Computed values

Crystal; Symmetry; System; Functional; Remark; Result
gas-phase reaction Zr(NMe2)2(OH)2 → Zr(NMe2)(OH)2 + NMe2; -; -; a collision-limit estimate on ωB97M-V//PBE0-D3(BJ); not checked against measurements; "log₁₀ of the upper-bound high-pressure-limit rate coefficient in s⁻¹ at 200 °C -20.3; log₁₀ of the upper-bound high-pressure-limit rate coefficient in s⁻¹ at 300 °C -13.5; log₁₀ of the upper-bound high-pressure-limit rate coefficient in s⁻¹ at 400 °C -8.8"
dissociation of adsorbed CH3CH(CH3)OH into adsorbed CH3C(CH3)OH and H on W(110); -; -; RPBE//rev-vdW-DF2; not checked against measurements; ΔEr (each adsorbed species calculated separately) 0.08 eV
a single Co adatom on Mo(100); -; -; transition-state theory on r2SCAN+rVV10 with PBEsol's prefactor; "this method missed its lab check on barriers; functionals disagree on its spin; the slab's magnetism may be an artefact; the prefactor is assumed, and may be tenfold off"; "kex per path, adatom ↔ surface atom (T = 25 °C) 1.2e-08 s⁻¹; kex per path, adatom ↔ surface atom (T = 100 °C) 0.00016 s⁻¹; kex per path, adatom ↔ surface atom (T = 250 °C) 7.6 s⁻¹; kex per path, adatom ↔ surface atom (T = 400 °C) 3000 s⁻¹"
clean (001) surface of C54-type TiSi2; -; reaction Hf(OtBu)4 → Hf(OtBu)3* + OtBu* (Hf(OtBu)4 = tetrakis(tert-butoxo)hafnium), 1.57 nm² cell, gas at 10 Pa; transition-state theory on r2SCAN+rVV10; "this method missed its lab check on sticking probabilities; the product can fall back, so it assumes a further step that takes 1 s; the saddle may be that of another motion; the slab has a lower form"; "common logarithm of the net per-site reaction rate in s⁻¹ at 150 °C, competition from other reactions ignored 1.1; common logarithm of the net per-site reaction rate in s⁻¹ at 250 °C, competition from other reactions ignored 1.3; common logarithm of the net per-site reaction rate in s⁻¹ at 350 °C, competition from other reactions ignored 1.4; common logarithm of the net per-site reaction rate in s⁻¹ at 450 °C, competition from other reactions ignored 1.5"
nickel monoaluminide; Pm-3m; 0.2 at.% excess Ni; PBEsol + transition-state theory with r2SCAN vibrations; "the same calculation in r2SCAN missed its lab check on diffusion in compounds; a lower path may exist"; "diffusion activation energy Q of Ni for net transport, not tracer diffusion, at 300 °C 2.91 eV; log₁₀(D / cm² s⁻¹) for net Ni transport at 100 °C (non-tracer) -43.1; log₁₀(D / cm² s⁻¹) for net Ni transport at 300 °C (non-tracer) -29.6; log₁₀(D / cm² s⁻¹) for net Ni transport at 400 °C (non-tracer) -25.7"
gaseous MoOF; -; -; PBE0-D3(BJ); -; "permanent electric dipole moment 1.38 D; HOMO energy -6.40 eV; theoretical E_LUMO − E_HOMO 3.68 eV; zero-point correction 11.2 kJ mol⁻¹; standard molar entropy at 298 K 289 J/(mol K)"
the aqueous oxidation of the Si-H bond of SiH(GeH3)2-H (a cluster model of SiGe) by peracetic acid; -; 3 further explicit waters, etchant at 1 mol/L, one-step oxidation; ωB97M-V/SMD//B3LYP-D4; "this method missed its lab check; probably too high, as this functional overestimates saddles with a long O-O bond"; electronic energy of the transition state relative to the separated reactants (Si-O forms, H-O forms, Si-H breaks, O-O breaks and 2 H transfers) 98.3 kJ/mol
Cu/Ti(2 ML)/Ta(110) (single adatom, pseudomorphic film); -; -; DFT (PBEsol); the added element's arrangement is assumed; "d_min(adatom–Ti) at the saddle point of the lowest-energy hopping path 2.44 angstrom; height above the topmost atom of the clean surface at the saddle point of the lowest-barrier hop 1.88 angstrom; unsigned Hirshfeld spin moment of the adatom in the transition state for the easiest hop 0.00 μ_B"
tungsten mononitride; Pm-3m; cobalt interstitial; optB86b-vdW on r2SCAN geometries; not checked against measurements; solution energy of Co relative to bulk Co 0.96 eV
amorphous SiO2 with 4.1 OH per nm²; -; "reaction O-[C5H13O2Si]* + HfCp(NMe2)3 → O-Hf(C5H5)(NMe2)2* + [C5H13O2Si]NMe2 (HfCp(NMe2)3 = (cyclopentadienyl)tris(dimethylamido)hafnium) at a full inhibitor layer of trimethoxy(propyl)silane (bound by Si(nPr)(OMe)3 + H* → SiC5H13O2* + CH4O; 2.8 per nm²), less one molecule per cell,, 1.45 nm² cell"; ωB97M-V//r2SCAN+rVV10; "not checked against measurements; an unconfirmed saddle; one patch of a glass that a learned potential made; the slab has a lower form"; "apparent barrier (transition state vs. separated reactants) 1.22 eV; energy barrier with respect to the adsorbed state 2.27 eV"
4H-SiC; P63mc; B on Si's site next to a vacancy of C, in its lowest form at each charge; DFT (r2SCAN); not checked against measurements; "relaxation volume in charge state 0 -6.3 Å3; rate of change of formation energy with (001) in-plane biaxial tensile strain at charge 0 224 meV/%; lowest slope of formation energy vs. tensile strain among defect orientations, uniaxial stress along [100], charge 0 31 meV/%; strain sensitivity of the defect formation energy under [100] uniaxial tensile stress, signed maximum over orientations (q = 0) 206 meV/%"
In-Zn-O in the amorphous phase (In:Zn at. ratio 1:1); -; "O atom (of a hydroxyl; neighbours In at 2.15 Å (which has 6 O), In at 2.16 Å (5 O), In at 2.64 Å (6 O); H at 0.970 Å; 0.97 Å from the defect) at interstitial H (charge +1; as a hydroxyl; nearest metals In at 2.5 Å, In at 2.6 Å, In at 2.9 Å, In at 3.2 Å and Zn at 3.2 Å)"; r2SCAN with half a core hole; "such values missed their lab check; a learned potential made the glass; includes a lasting rearrangement of the glass"; "O K-edge onset energy relative to that of the same atom in the defect-free cell 2.36 eV; E_centroid(with defect) − E_centroid(without defect) for the same atom's O K-edge absorption 1.42 eV"
hydroxylated bixbyite In2O3(111), with 3.4 bridging OH per nm², after adsorbing 2.3 HCl per nm²; -; 1.78 nm² cell; r2SCAN+rVV10; "a rebuilt layer, which a real surface needn't reach; from a provisional projection"; "arithmetic mean of the Cl-In ICOHP over added Cl atoms bonded to 2 In -2.78 eV; average covalent bond order ICOBI between Cl and In for newly added Cl bonded to 2 In 0.39"
LaRu2As2; I4/mmm; r2SCAN structure; DFT (r2SCAN); -; "Sharvin conductance per unit area through the (001) plane 0.663 ×10¹⁵ S/m²; Sharvin conductance per unit area through the (100) plane 0.387 ×10¹⁵ S/m²; Sharvin conductance per unit area through the (110) plane 0.373 ×10¹⁵ S/m²; Sharvin conductance per unit area through the (101) plane 0.447 ×10¹⁵ S/m²; Sharvin conductance per unit area through the (111) plane 0.414 ×10¹⁵ S/m²"
bare Ru(0001) slab; -; "reaction [C4H10O3P]H* + Ru(EtCp)(dmpd) → [C4H10O3P]Ru(EtCp)* + Hdmpd (Ru(EtCp)(dmpd) = (2,4-dimethylpentadienyl)(ethylcyclopentadienyl)ruthenium) at a full inhibitor layer of butylphosphonic acid (bound by BuPO3H2 → PC4H10O3* + ½ H2; 5.7 per nm²), 1.57 nm² cell"; rev-vdW-DF2//r2SCAN+rVV10; "not checked against measurements; from a constrained structure, not a true saddle; the reference layer relaxed to a lower form"; "apparent barrier (transition state vs. separated reactants) 6.86 eV; energy barrier with respect to the adsorbed state 7.39 eV"
gaseous TaOCl3⁺; -; doublet, cation of: trichlorooxotantalum; ωB97X-D3(BJ); -; ∠(Cl–Ta–O)_max 109 degrees
polar orthorhombic (Pca21) ZrO2 with Ca on 3.12% of the cation sites and compensating vacancies on 1.56% of the O sites; -; (001) film at +1% biaxial strain, one quasi-random Zr31CaO63 cell, uniform polarization reversal with oxygen crossing the cation planes, through Pbcm; DFT (PBEsol); "the same calculation in r2SCAN+rVV10 missed its lab check; real films switch at far lower fields"; "forward-switching intrinsic Ec, from the steepest gradient of the energy–polarization path 15.1 MV/cm; intrinsic coercive field from the maximum slope of the switching path, backward 15.0 MV/cm"
amorphous InGaZnO4 quenched at 3 K/ps; -; O atom (bonded to 1 Ga and 3 Zn at 1.89 to 2.03 Å), defect-free, quenched sample 4; LAK on r2SCAN geometries; "such values missed their lab check; a learned potential made the glass"; ¹⁷O C_Q 1.77 MHz
gas-phase dissociation c-C4H2F4 → C4HF4 (SMILES FC1(F)[C]=CC1(F)F) + H; -; parent molecule: 3,3,4,4-tetrafluorocyclobutene; B2GP-PLYP-D3(BJ)//ωB97X-D3(BJ); not checked against measurements; BDE(0 K) 4.95 eV
the gas-phase dissociation TiCl(OMe)3⁻ → Ti(OMe)3 + Cl⁻; -; -; ωB97M-V//ωB97X-D3(BJ); not checked against measurements; ΔE_diss(0 K) 1.68 eV
surface step Ir(CH2CHCH2)3* + O* → Ir(CH2CHCH2)2* + CH2CH(CH2)O* on the (211) face of iridium; -; -; harmonic transition-state theory on r2SCAN+rVV10//rev-vdW-DF2; "the same calculation in rev-vdW-DF2 missed its lab check on barriers; the path may rise further; a much lower path may exist; only an estimate, as no saddle converged; further bonds break past the saddle"; "log10 k_fwd (s⁻¹ per site, unit coverages) at 200 °C -48.8; log10 k_fwd (s⁻¹ per site, unit coverages) at 300 °C -37.6; log10 k_fwd (s⁻¹ per site, unit coverages) at 400 °C -29.7; log₁₀(k_−1/s⁻¹), reverse step, per site with θ = 1 for each reacting adsorbate, T = 300 °C -36.4"
copper; Fm-3m; under a constant hydrostatic pressure of 4 GPa, in tension along [100], other stresses relaxed, stress and strain counted from the hydrostatic state; DFT (r2SCAN); past the first instability in r2SCAN; "lateral strain in the [010] direction at 40% elongation -6.8 %; lateral strain in the [010] direction at 42.5% elongation -6.9 %; lateral strain in the [010] direction at 45% elongation -7.0 %"
pseudomorphic Pt/Ta(110); -; 3 monolayers; r2SCAN+rVV10; -; "vacuum level relative to the Fermi level 5.67 eV; min. distance, first deposited layer to substrate tantalum atoms 2.67 angstrom; Bader charge q per atom, first atomic layer -0.55 e; surface-layer spin moment per atom, magnitude, from Hirshfeld analysis 0.24 μ_B; εd − EF (top layer) -2.08 eV"
In-Ga-O in the amorphous phase (In:Ga at. ratio 1:1); -; "O atom (bonded to 1 In and 2 Ga; 3.42 Å from the defect) at interstitial H (charge -1; as a hydroxyl; nearest metals Ga at 2.5 Å, In at 2.7 Å, Ga at 2.8 Å, In at 3.1 Å and Ga at 3.3 Å)"; HSE06 on r2SCAN geometries; "such values missed their lab check; a learned potential made the glass; it may ionize in a larger cell; metals trap two of the electrons, and in HSE06 such forms are almost never as stable as charge +1; includes a lasting rearrangement of the glass"; ¹⁷O C_Q 5.89 MHz